First-principles data

When the reaction MoOF4 → MoOF3* + F* (opening one of the surface's Si-O bonds) on OH-terminated amorphous SiO2 (4.1 OH nm⁻²) (1.45 nm² slab cell, gas phase at 10 Pa) is calculated with transition-state theory on r2SCAN+rVV10 (remark: this method missed its lab check on sticking probabilities; one patch of a glass that a learned potential made; the product can fall back, so it assumes a further step that takes 1 s; the slab has a lower form; with estimated vibrations), the log10(net TOF / s⁻¹) at 150 °C, without competing reactions is 1.9, the log10(net TOF / s⁻¹) at 250 °C, without competing reactions is 0.4, the log10(net TOF / s⁻¹) at 350 °C, without competing reactions is -1.8 and the log10(net TOF / s⁻¹) at 450 °C, without competing reactions is -3.5.